DFT results

We ran PW91 on BiO7SbY2 in Imma, no. 74 and found that its heat of formation is -2.38 eV/atom.
We ran DFT-PBEsol on the (11-20) surface of Fe2AsI in P-6m2 (7.5 Å film) (remark: doubtful) and found that its D(E) averaged from about 0.2 eV below to about 0.2 eV above EF is 0.944 states/eV per atom.
We ran DFT-PBE on Al2As3Ga in Imm2, no. 44 and found that its a is 4.068 Å, its b is 12.19 Å, its unit-cell parameter c is 5.740 Å, its volumetric mass density is 4.066 g/cm³, its mean NN distance is 2.485 Å and its minimum interatomic distance is 2.482 Å.
When neutral N_i in tungsten mononitride (WN) in P6_3mc, no. 186 (36 atoms/cell) is calculated with DFT-PBEsol, the maximum host-atom displacement Δr_max is 1.438 Å.
When the (100) ordered Sc0.8Al0.2N surface in C2/m, no. 12 (9.0 Å thick layer) is calculated with DFT-PBEsol, the mean NN distance is 2.035 Å, the film thickness (nucleus to nucleus) is 7.682 Å and the minimum interatomic distance is 1.874 Å.
When Mg_Ag (site 4 of 4) in Ag9In2Sn in P2/m, no. 10 (1 out of 18) is calculated with DFT-r2SCAN, the D(E) averaged from about 0.4 eV below to about 0.4 eV above EF is 0.286 states/eV per atom.
When a (001) slab of molybdenum tetraphosphide (MoP4) in C2/c, no. 15 (8.2 Å thick layer) is calculated with DFT-PBE, the γ_surf is 0.98 J/m2.
When neutral Sb_In in InNi2O6Sb in R3, no. 146 (40 atoms per supercell, pure elements as reference) is calculated with DFT-PBE (remark: not the ground state), the ΔEf is 1.44 eV.
We ran PET-OMat-S (machine-learned potential) on the (100) KMgSb surface in P4/nmm, no. 129 (4.8 Å thick layer) and found that its γ_surf is 0.34 J/m2.
We ran MACE-MPA-0 (machine-learned potential) on neutral C_i in C4Ti7W in R3m, no. 160 (24 atoms per supercell, pure elements as reference) and found that its ΔEf is -1.85 eV.
We ran PET-OMat-S (machine-learned potential) on AgIn2Sn in P4/mmm, no. 123 and found that its volume per atom is 24.8 Å^3/atom.
When Bi_Sn in ordered Sn0.25Si0.75 in P-4m2, no. 115 (1 out of 8) is calculated with TPSS, the calculated energy gap between occupied and unoccupied states is 0.000 eV.